(110)-oriented silicon with hydrogen surface termination outside the reaction site, band of the Si-C stretch of CH3 bonded to Si (mixed with the wag of SiH2 bonded to C and Si; one mode per cell) at the reacting site after the step SiH3CH3(g) → SiH2CH3* + H* (at two bonded surface atoms (bare Si and bare Si)), A_cell = 1.3 nm²; DFT (PBEsol) (remark: not checked against measurements; the product may have lower forms); IR intensity per cell with the field normal to the surface 15 km/mol
(101)-oriented alpha-cristobalite SiO₂ with 4.9 Q3 Si-OH surface sites per nm², band of the bend of OH bonded to Si (mixed with the motion of the slab's own bonds; Si-O stretch of OH bonded to Si; 2 modes per cell) at the reacting site before the step O-H* + Hf(NEtMe)4 → O-Hf(NEtMe)3* + HNEtMe, A_cell = 1.6 nm²; rev-vdW-DF2 (remark: not checked against measurements); IR intensity per cell with the field normal to the surface 11 km/mol